Calculated properties

Ta5Mo4Co [P4/mmm, tetragonal], (110) surface, 6.8 Å thin film
functional: HSE06
remark: doubtful: it includes the strain energy of another functional's geometry
surface energy σ: 2.68 J m⁻²

Mg6PtGa2 [P-62m, hexagonal], (10-10) surface, 6.7 Å thin film
functional: BEEF-vdW
remark: doubtful: it includes the strain energy of another functional's geometry
surface energy σ: 0.82 J m⁻²

GeO2 [Pnma, orthorhombic], (100) surface, 4.8 Å thin film
functional: HSE06
surface energy σ: 1.01 J m⁻²

NiAu4Ag [P4/mmm], (101) surface, 11.1 Å film
functional: HSE06
remark: doubtful: it includes the strain energy of another functional's geometry
surface energy σ: 1.17 J m⁻²

Pt2Pd7 [P-31m, trigonal], (11-20) surface, 7.1 Å thin film
functional: HISS
remark: doubtful: it includes the strain energy of another functional's geometry
surface energy σ: 1.61 J m⁻²

Ta5Rh [Cmmm, orthorhombic], (010) surface, 20.3 Å thin film
functional: r2SCAN
surface energy σ: 2.98 J m⁻²

UTcC2 [Pnma, orthorhombic], (001) surface, 16.4 Å thin film
functional: PBEsol
surface energy σ: 3.00 J m⁻²

TiTaMo2 [Cmcm, orthorhombic], (001) surface, 6.7 Å thin film
functional: r2SCAN+SOC
remark: doubtful: it includes the strain energy of another functional's geometry
surface energy σ: 2.57 J m⁻²

PtGaSi [P4/nmm, tetragonal], (100) surface, 10.2 Å thin film
functional: MACE-MPA-0 (machine-learned potential)
surface energy σ: 0.91 J m⁻²

Pt3Sn4 [C2/m, monoclinic], (110) surface, 8.0 Å thin film
functional: r2SCAN+SOC
remark: doubtful: it includes the strain energy of another functional's geometry
surface energy σ: 1.05 J m⁻²

NiPt [I4_1/amd, tetragonal], (001) surface, 9.5 Å thin film
functional: LDA
surface energy σ: 2.64 J m⁻²

ordered IrIn0.5Ga0.5 [P4/mmm, tetragonal], (110) surface, 10.5 Å thin film
functional: HSE12s+SOC
remark: doubtful: it includes the strain energy of another functional's geometry
surface energy σ: 1.78 J m⁻²

Nb5Cu [P4/mmm, tetragonal], (110) surface, 7.0 Å thin film
functional: r2SCAN
surface energy σ: 2.30 J m⁻²

TiMo4 [R-3m, rhombohedral], (0001) surface, 18.1 Å thin film
functional: PET-OMAD-S (machine-learned potential)
surface energy σ: 3.03 J m⁻²

In3Se2S2 [C2/m, monoclinic], (110) surface, 3.7 Å thin film
functional: r2SCAN+rVV10
surface energy σ: 0.53 J m⁻²

ordered Mg0.5Zn0.5S [Pmc2_1, orthorhombic], (010) surface, 6.8 Å thin film
functional: mBEEF
remark: doubtful: it includes the strain energy of another functional's geometry
surface energy σ: 0.58 J m⁻²

BaAu2GaAl [I-4m2], (100) surface, 4.5 Å film
functional: r2SCAN+D3(BJ)-ATM+SOC
surface energy σ: 1.03 J m⁻²

MoPt4 [I4/mmm, tetragonal], (110) surface, 7.7 Å thin film
functional: r2SCAN
surface energy σ: 2.32 J m⁻²

Sc6Se2S3 [C2/m, monoclinic], (010) surface, 16.4 Å thin film
functional: SCAN+rVV10
remark: doubtful: it includes the strain energy of another functional's geometry
surface energy σ: 1.16 J m⁻²

VRhNiZn [P4mm, tetragonal], (110) surface, 7.7 Å thin film
functional: SCAN+rVV10
remark: doubtful: it includes the strain energy of another functional's geometry
surface energy σ: 2.43 J m⁻²

AgAl [Fd-3m], (001) surface, 10.0 Å film
functional: LDA
surface energy σ: 1.29 J m⁻²

YAlC [Cmcm, orthorhombic], (110) surface, 9.7 Å thin film
functional: PET-OMAD-S (machine-learned potential)
surface energy σ: 2.07 J m⁻²

PtPdCu2 [Fm-3m, cubic], (110) surface, 4.2 Å thin film
functional: LDA
remark: doubtful: it includes the strain energy of another functional's geometry
surface energy σ: 2.02 J m⁻²

Ti5Co6Ni [Immm], (001) surface, 17.8 Å film
functional: PBEsol
surface energy σ: 2.41 J m⁻²